PET-OMat-S (machine-learned potential) gives the (100) surface of GaIr$_2$LaTi (space group No. 119) (8.1 Å thick) a specific surface energy of 1.29 J m⁻².
r2SCAN predicts that the (001) surface of InNiO3 (space group Pnma) (10.2 Å film) has a specific surface energy of 1.51 J m⁻².
PET-OMat-S (machine-learned potential) gives the (110) surface of Hf$_2$MnRh (space group No. 123) (6.7 Å thick) a specific surface energy of 2.05 J m⁻².
MACE-MPA-0 (machine-learned potential) gives the (0001) surface of Co$_3$Cr (space group No. 194) (7.8 Å thick) a specific surface energy of 2.34 J m⁻².